amorphous oxide with a metal composition of In:Ga:Zn = 2:1:2, O atom (of a hydroxyl; neighbours Ga at 1.96 Å (which has 5 O), In at 2.26 Å (6 O), In at 2.26 Å (6 O); H at 1.004 Å; 1.0 Å from the defect) at interstitial H (charge +1; as a hydroxyl; nearest metals Ga at 2.5 Å, Ga at 2.5 Å, Zn at 2.6 Å, In at 2.7 Å and In at 2.7 Å), smeared by 1 eV, energy axis anchored to the peak position measured for ZnO; LAK with a full core hole on r2SCAN geometries (remark: such values missed their lab check; a learned potential made the glass; includes a lasting rearrangement of the glass); oxygen K-edge photoabsorption onset (defined by σ reaching 0.25 Mb): 533.69 eV; center of mass of the O K-edge XAS spectrum between 528 and 548 eV: 539.59 eV; position of the 1st of 2 absorption peaks at the O K edge: 535.5 eV; O K-edge absorption peak energy (2nd of 2 peaks): 539.4 eV
non-crystalline In2O3, O atom (neighbours In at 2.11 Å (which has 6 O), In at 2.13 Å (6 O), In at 2.20 Å (5 O), In at 2.35 Å (6 O); 2.3 Å from the defect) at an O vacancy (charge +2; the missing O was bonded to 4 In; nearest metals In at 2.1 Å, In at 2.3 Å, In at 2.6 Å, In at 2.7 Å and In at 3.3 Å), smeared by 1 eV, energy axis anchored to the peak position measured for ZnO; r2SCAN with a full core hole (remark: such values missed their lab check; a learned potential made the glass); oxygen K-edge photoabsorption onset (defined by σ reaching 0.25 Mb): 531.51 eV; center of mass of the O K-edge XAS spectrum between 528 and 548 eV: 538.42 eV; position of the 1st of 4 absorption peaks at the O K edge: 533.6 eV; O K-edge absorption peak energy (2nd of 4 peaks): 538.0 eV; O K-edge XANES peak position (peak 3 of 4): 540.1 eV; 4th peak energy in O K-XANES (of 4 peaks): 543.5 eV
a-InGaZnO4 at a low density of 5.24 g/cm³, O atom (neighbours Ga at 1.84 Å (which has 4 O), In at 2.08 Å (5 O), In at 2.18 Å (5 O)), melt-quench model no. 6, without defects, 1 eV smearing, energy calibration from the experimental ZnO peak position; LAK with a full core hole on r2SCAN geometries (remark: such values missed their lab check; a learned potential made the glass); oxygen K-edge photoabsorption onset (defined by σ reaching 0.25 Mb): 532.01 eV; center of mass of the O K-edge XAS spectrum between 528 and 548 eV: 538.26 eV; position of the 1st of 3 absorption peaks at the O K edge: 533.6 eV; O K-edge absorption peak energy (2nd of 3 peaks): 536.0 eV; O K-edge XANES peak position (peak 3 of 3): 546.4 eV
amorphous indium zinc oxide with an atomic In:Zn ratio of 2:1, O atom (neighbours Zn at 2.12 Å (which has 4 O), In at 2.12 Å (6 O), In at 2.19 Å (6 O), In at 2.30 Å (6 O)), melt-quench model no. 6, without defects, 1 eV smearing, energy calibration from the experimental ZnO peak position; LAK with a full core hole on r2SCAN geometries (remark: such values missed their lab check; a learned potential made the glass); oxygen K-edge photoabsorption onset (defined by σ reaching 0.25 Mb): 531.64 eV; center of mass of the O K-edge XAS spectrum between 528 and 548 eV: 538.15 eV; position of the 1st of 3 absorption peaks at the O K edge: 533.3 eV; O K-edge absorption peak energy (2nd of 3 peaks): 537.4 eV; O K-edge XANES peak position (peak 3 of 3): 540.4 eV
amorphous oxide with a metal composition of In:Ga:Zn = 3:1:1, O atom (neighbours Zn at 1.91 Å (which has 4 O), In at 2.04 Å (4 O), In at 2.11 Å (5 O); 2.33 Å from the defect) at an O vacancy (charge 0; the missing O was bonded to 2 In and 2 Zn; nearest metals Zn at 1.5 Å, In at 1.9 Å, In at 2.3 Å, Zn at 2.3 Å and Zn at 3.5 Å), smeared by 1 eV, energy axis anchored to the peak position measured for ZnO; LAK with a full core hole on r2SCAN geometries (remark: such values missed their lab check; a learned potential made the glass; it may ionize in a larger cell); oxygen K-edge photoabsorption onset (defined by σ reaching 0.25 Mb): 531.04 eV; center of mass of the O K-edge XAS spectrum between 528 and 548 eV: 538.44 eV; position of the 1st of 3 absorption peaks at the O K edge: 533.6 eV; O K-edge absorption peak energy (2nd of 3 peaks): 539.5 eV; O K-edge XANES peak position (peak 3 of 3): 544.1 eV
amorphous gallium zinc oxide with an atomic Ga:Zn ratio of 1:5, O atom (of a hydroxyl; neighbours Ga at 1.84 Å (which has 4 O), Zn at 2.03 Å (4 O); H at 0.987 Å; 0.99 Å from the defect) at interstitial H (charge +1; as a hydroxyl; nearest metals Zn at 2.3 Å, Zn at 2.4 Å, Zn at 2.4 Å, Ga at 2.6 Å and Zn at 3.1 Å), smeared by 1 eV, energy axis anchored to the peak position measured for ZnO; r2SCAN with half a core hole (remark: such values missed their lab check; a learned potential made the glass; includes a lasting rearrangement of the glass); oxygen K-edge photoabsorption onset (defined by σ reaching 0.25 Mb): 533.98 eV; center of mass of the O K-edge XAS spectrum between 528 and 548 eV: 540.50 eV; O K-edge NEXAFS peak energy (sole peak): 540.0 eV
amorphous oxide with a metal composition of In:Ga:Zn = 1:3:6, O atom (neighbours Ga at 1.82 Å (which has 4 O), Zn at 1.93 Å (4 O), Zn at 1.93 Å (5 O)), melt-quench model no. 6, without defects, 1 eV smearing, energy calibration from the experimental ZnO peak position; LAK with a full core hole on r2SCAN geometries (remark: such values missed their lab check; a learned potential made the glass); oxygen K-edge photoabsorption onset (defined by σ reaching 0.25 Mb): 532.09 eV; center of mass of the O K-edge XAS spectrum between 528 and 548 eV: 538.79 eV; position of the 1st of 3 absorption peaks at the O K edge: 534.4 eV; O K-edge absorption peak energy (2nd of 3 peaks): 537.9 eV; O K-edge XANES peak position (peak 3 of 3): 543.8 eV
amorphous indium zinc oxide with an atomic In:Zn ratio of 1:2, O atom (neighbours Zn at 1.94 Å (which has 4 O), Zn at 1.97 Å (4 O), Zn at 2.07 Å (4 O), In at 2.14 Å (6 O)), melt-quench model no. 2, without defects, 1 eV smearing, energy calibration from the experimental ZnO peak position; r2SCAN with a full core hole (remark: such values missed their lab check; a learned potential made the glass); oxygen K-edge photoabsorption onset (defined by σ reaching 0.25 Mb): 532.30 eV; center of mass of the O K-edge XAS spectrum between 528 and 548 eV: 538.43 eV; position of the 1st of 4 absorption peaks at the O K edge: 534.1 eV; O K-edge absorption peak energy (2nd of 4 peaks): 535.4 eV; O K-edge XANES peak position (peak 3 of 4): 537.5 eV; 4th peak energy in O K-XANES (of 4 peaks): 546.3 eV
amorphous indium gallium oxide with an atomic In:Ga ratio of 1:2, O atom (neighbours Ga at 1.85 Å (which has 4 O), Ga at 1.90 Å (5 O), In at 2.11 Å (5 O); 2.6 Å from the defect) at an O vacancy (charge +2; the missing O was bonded to 3 Ga; nearest metals Ga at 1.8 Å, Ga at 2.1 Å, Ga at 2.8 Å, In at 3.1 Å and Ga at 3.5 Å), smeared by 1 eV, energy axis anchored to the peak position measured for ZnO; r2SCAN with half a core hole (remark: such values missed their lab check; a learned potential made the glass); oxygen K-edge photoabsorption onset (defined by σ reaching 0.25 Mb): 532.77 eV; center of mass of the O K-edge XAS spectrum between 528 and 548 eV: 539.30 eV; position of the 1st of 2 absorption peaks at the O K edge: 535.0 eV; O K-edge absorption peak energy (2nd of 2 peaks): 541.3 eV
amorphous indium gallium oxide with an atomic In:Ga ratio of 1:1, O atom (neighbours Ga at 1.84 Å (which has 4 O), Ga at 1.87 Å (5 O), Ga at 2.01 Å (5 O)), melt-quench model no. 5, without defects, 1 eV smearing, energy calibration from the experimental ZnO peak position; r2SCAN with a full core hole (remark: such values missed their lab check; a learned potential made the glass); oxygen K-edge photoabsorption onset (defined by σ reaching 0.25 Mb): 532.61 eV; center of mass of the O K-edge XAS spectrum between 528 and 548 eV: 539.02 eV; position of the 1st of 4 absorption peaks at the O K edge: 534.5 eV; O K-edge absorption peak energy (2nd of 4 peaks): 537.7 eV; O K-edge XANES peak position (peak 3 of 4): 541.7 eV; 4th peak energy in O K-XANES (of 4 peaks): 546.0 eV
amorphous indium zinc oxide with an atomic In:Zn ratio of 5:1, O atom (neighbours In at 2.07 Å (which has 6 O), In at 2.07 Å (6 O), In at 2.15 Å (6 O)), melt-quench model no. 2, without defects, 1 eV smearing, energy calibration from the experimental ZnO peak position; r2SCAN with a full core hole (remark: such values missed their lab check; a learned potential made the glass); oxygen K-edge photoabsorption onset (defined by σ reaching 0.25 Mb): 531.41 eV; center of mass of the O K-edge XAS spectrum between 528 and 548 eV: 537.97 eV; position of the 1st of 4 absorption peaks at the O K edge: 533.6 eV; O K-edge absorption peak energy (2nd of 4 peaks): 537.7 eV; O K-edge XANES peak position (peak 3 of 4): 540.0 eV; 4th peak energy in O K-XANES (of 4 peaks): 543.3 eV
amorphous indium gallium oxide with an atomic In:Ga ratio of 1:5, O atom (neighbours Ga at 1.85 Å (which has 4 O), Ga at 1.85 Å (4 O), Ga at 1.97 Å (5 O); 2.5 Å from the defect) at an O vacancy (charge 0; the missing O was bonded to 3 Ga; nearest metals Ga at 1.5 Å, Ga at 2.0 Å, Ga at 2.1 Å, In at 3.5 Å and Ga at 3.7 Å), smeared by 1 eV, energy axis anchored to the peak position measured for ZnO; r2SCAN with half a core hole (remark: such values missed their lab check; a learned potential made the glass); oxygen K-edge photoabsorption onset (defined by σ reaching 0.25 Mb): 532.46 eV; center of mass of the O K-edge XAS spectrum between 528 and 548 eV: 539.40 eV; position of the 1st of 3 absorption peaks at the O K edge: 534.8 eV; O K-edge absorption peak energy (2nd of 3 peaks): 537.0 eV; O K-edge XANES peak position (peak 3 of 3): 541.0 eV
amorphous oxide with a metal composition of In:Ga:Zn = 4:2:3, O atom (neighbours Ga at 1.92 Å (which has 4 O), Zn at 1.94 Å (4 O), Ga at 1.98 Å (5 O), In at 2.63 Å (5 O); 3.35 Å from the defect) at an O vacancy (charge 0; the missing O was bonded to 2 In and 1 Ga; nearest metals Ga at 1.4 Å, In at 1.8 Å, In at 2.3 Å, Zn at 2.7 Å and Zn at 3.4 Å), smeared by 1 eV, energy axis anchored to the peak position measured for ZnO; LAK with a full core hole on r2SCAN geometries (remark: such values missed their lab check; a learned potential made the glass); oxygen K-edge photoabsorption onset (defined by σ reaching 0.25 Mb): 532.27 eV; center of mass of the O K-edge XAS spectrum between 528 and 548 eV: 538.56 eV; position of the 1st of 2 absorption peaks at the O K edge: 534.7 eV; O K-edge absorption peak energy (2nd of 2 peaks): 538.3 eV
amorphous Ga-Zn oxide (Ga:Zn = 1:1), O atom (neighbours Ga at 1.83 Å (which has 4 O), Ga at 1.94 Å (5 O), Ga at 2.00 Å (5 O)), defect-free, quenched sample 1, 1 eV broadening, energy scale calibrated to ZnO's measured peak; r2SCAN with half a core hole (remark: such values missed their lab check; a learned potential made the glass); oxygen K-edge photoabsorption onset (defined by σ reaching 0.25 Mb): 532.70 eV; center of mass of the O K-edge XAS spectrum between 528 and 548 eV: 539.44 eV; position of the 1st of 4 absorption peaks at the O K edge: 534.6 eV; O K-edge absorption peak energy (2nd of 4 peaks): 537.5 eV; O K-edge XANES peak position (peak 3 of 4): 541.3 eV; 4th peak energy in O K-XANES (of 4 peaks): 546.7 eV
non-crystalline Ga2O3, O atom (of a hydroxyl; neighbours Ga at 1.86 Å (which has 4 O), Ga at 1.95 Å (5 O); H at 1.009 Å; 1.01 Å from the defect) at interstitial H (charge +1; as a hydroxyl; nearest metals Ga at 2.4 Å, Ga at 2.4 Å, Ga at 2.6 Å, Ga at 2.7 Å and Ga at 3.4 Å), smeared by 1 eV, energy axis anchored to the peak position measured for ZnO; r2SCAN with a full core hole (remark: such values missed their lab check; a learned potential made the glass); oxygen K-edge photoabsorption onset (defined by σ reaching 0.25 Mb): 533.75 eV; center of mass of the O K-edge XAS spectrum between 528 and 548 eV: 539.58 eV; position of the 1st of 2 absorption peaks at the O K edge: 539.1 eV; O K-edge absorption peak energy (2nd of 2 peaks): 542.1 eV
amorphous oxide with a metal composition of In:Ga:Zn = 1:2:1, O atom (neighbours Ga at 1.95 Å (which has 4 O), Ga at 1.95 Å (4 O), In at 2.25 Å (5 O), Zn at 2.32 Å (4 O); 1.58 Å from the defect) at an O vacancy (charge +2; the missing O was bonded to 1 In, 1 Ga and 1 Zn; nearest metals Ga at 1.9 Å, Zn at 2.1 Å, In at 3.0 Å, In at 3.1 Å and In at 3.4 Å), smeared by 1 eV, energy axis anchored to the peak position measured for ZnO; r2SCAN with half a core hole (remark: such values missed their lab check; a learned potential made the glass; the structure isn't a minimum in HSE06; includes a lasting rearrangement of the glass); oxygen K-edge photoabsorption onset (defined by σ reaching 0.25 Mb): 531.94 eV; center of mass of the O K-edge XAS spectrum between 528 and 548 eV: 538.42 eV; position of the 1st of 3 absorption peaks at the O K edge: 534.5 eV; O K-edge absorption peak energy (2nd of 3 peaks): 537.5 eV; O K-edge XANES peak position (peak 3 of 3): 542.4 eV